1. Ba<sub>4</sub>ScRe<sub>2</sub>O<sub>12</sub> (#166): r2SCAN nearest-neighbour Re–O distance 1.83 Å, nearest-neighbour Sc–O distance 2.12 Å, nearest-neighbour Ba–O distance 2.79 Å
2. CeO(SeO<sub>4</sub>) (#15): r2SCAN nearest-neighbour Se–O distance 1.63 Å, nearest-neighbour Ce–O distance 2.07 Å
3. LiYb<sub>3</sub>Cd<sub>2</sub> (#164): r2SCAN nearest-neighbour Yb–Cd distance 3.20 Å, nearest-neighbour Li–Yb distance 3.26 Å
4. Sc<sub>11</sub>Ru<sub>4</sub> (#225): r2SCAN nearest-neighbour Sc–Ru distance 2.63 Å
5. Cs<sub>2</sub>Li<sub>4</sub>BiSb (#25): r2SCAN+rVV10 NN Li–Li separation 2.77 Å, nearest-neighbour Li–Sb distance 2.79 Å, nearest-neighbour Li–Bi distance 2.85 Å, nearest-neighbour Cs–Li distance 3.65 Å
6. AgPdIO6 (P-31c): r2SCAN nearest-neighbour I–O distance 1.91 Å, nearest-neighbour Pd–O distance 2.01 Å, nearest-neighbour Ag–O distance 2.39 Å
7. BaSr<sub>3</sub>Pd (#65): r2SCAN+rVV10 nearest-neighbour Sr–Pd distance 3.00 Å, nearest-neighbour Ba–Pd distance 3.04 Å
8. L12-ordered CoPd<sub>3</sub>: r2SCAN nearest-neighbour Co–Pd distance 2.72 Å
9. CsGdFeO<sub>3</sub> (#11): r2SCAN+U nearest-neighbour Fe–O distance 1.96 Å, nearest-neighbour Gd–O distance 2.32 Å, nearest-neighbour Cs–O distance 3.18 Å
10. La<sub>6</sub>Sb<sub>5</sub>As (#12): r2SCAN+rVV10 nearest-neighbour La–As distance 3.15 Å, nearest-neighbour La–Sb distance 3.23 Å
11. HfPt<sub>7</sub> (#139): r2SCAN NN Pt–Pt separation 2.78 Å, nearest-neighbour Hf–Pt distance 2.80 Å
12. BaLaAg<sub>5</sub>Al<sub>5</sub> (#47): r2SCAN NN Al–Al separation 2.73 Å, nearest-neighbour Ag–Al distance 2.74 Å, nearest-neighbour Ba–Ag distance 3.20 Å, nearest-neighbour La–Ag distance 3.26 Å